Computed values

## YSc2N (R-3m), (11-20) surface, 8.1 Å film
HSE06 hybrid DFT results
N(E) within ~0.2 eV of EF: 0.696 states/eV per atom

## Au-Sn compound Au3Sn2 (Fdd2, orthorhombic), (100) surface, 8.6 Å film
OFR2 results
N(E) within ~0.2 eV of EF: 0.352 states/eV per atom

## Ti-Rh-Au compound Ti3Rh4Au (R-3m, rhombohedral), (10-10) surface, 3.8 Å film
DFT (PBEsol) results
N(E) within ~0.2 eV of EF: 0.786 states/eV per atom

## Yb-Ni-Ga compound YbNiGa (Pnma, orthorhombic), (001) surface, 11.0 Å film
r2SCAN meta-GGA results
remark: doubtful
N(E) within ~0.2 eV of EF: 1.860 states/eV per atom

## tungsten silicide WSi (P4/nmm, tetragonal)
DFT-LDA results
N(E) within ~0.2 eV of EF: 0.250 states/eV per atom
average band velocity magnitude at EF: 4.664 10⁵ m/s

## BaCuSn (C2/m), (010) surface, 8.7 Å film
DFT (PBEsol) results
N(E) within ~0.2 eV of EF: 0.518 states/eV per atom

## Y-Ru-Zn compound Y3Ru2Zn (P4/mmm, tetragonal), (110) surface, 4.8 Å film
HSE06 hybrid DFT results
remark: doubtful
N(E) within ~0.2 eV of EF: 0.609 states/eV per atom

## scandium ruthenium germanide Sc6RuGe2 (P-62m, hexagonal), (10-10) surface, 6.2 Å film
N12 results
N(E) within ~0.2 eV of EF: 0.967 states/eV per atom

## WMoGe4 (P4/mmm), (110) surface, 4.7 Å film
vdW-DF3-opt1 results
N(E) within ~0.2 eV of EF: 0.728 states/eV per atom

## Zr-Ga-Al compound Zr6Ga2Al (P-62m, hexagonal)
r2SCAN meta-GGA results
N(E) within ~0.2 eV of EF: 1.081 states/eV per atom

## Mn-Pt compound MnPt3 (P6_3/mmc, hexagonal), (0001) surface, 4.5 Å film
HSE06 hybrid DFT results
N(E) within ~0.2 eV of EF: 0.362 states/eV per atom
spin polarization around the Fermi energy: -4.99 %
highest spin moment of any atom: 4.458 μ_B

## yttrium molybdenum antimonide Y6MoSb2 (P-62m, hexagonal), (10-10) surface, 7.0 Å film
r2SCAN meta-GGA results
N(E) within ~0.2 eV of EF: 0.566 states/eV per atom

## K2PdNiH6 (P-3m1), (11-20) surface, 11.2 Å film
DFT-LDA results
N(E) within ~0.2 eV of EF: 0.074 states/eV per atom

## ZrTiSe2Te2 (P2/m, monoclinic), two-dimensional structure, 2 layers
r2SCAN+D3(BJ) results
N(E) within ~0.2 eV of EF: 0.224 states/eV per atom

## Y-Co compound Y3Co (Pnma, orthorhombic), (100) surface, 6.9 Å film
r2SCAN meta-GGA results
N(E) within ~0.2 eV of EF: 0.867 states/eV per atom

## VW2CN2 (11-20) (P-6m2, hexagonal), 7.1 Å film
optB88-vdW results
N(E) within ~0.2 eV of EF: 0.524 states/eV per atom